crystal & symmetry & system & theory & result \\
\hline
PdSb$_{2}$Sn & R3m & +0.75% shear, axes [11$\bar{2}$0] and [1$\bar{1}$00] & DFT (PBE) & density of states within about 0.2 eV of the Fermi energy 0.402 states/eV per atom; mean Fermi speed 7.080 10⁵ m/s; energy relative to the unstrained structure 0.053 meV per atom; shear stress 0.074 GPa \\
titanium monoaluminide & P4/nmm & -0.5% [100] uniaxial strain & r2SCAN meta-GGA & density of states within about 0.2 eV of the Fermi energy 0.905 states/eV per atom; mean Fermi speed 2.597 10⁵ m/s; energy relative to the unstrained structure 0.274 meV per atom; σ (uniaxial, tension positive) -0.827 GPa \\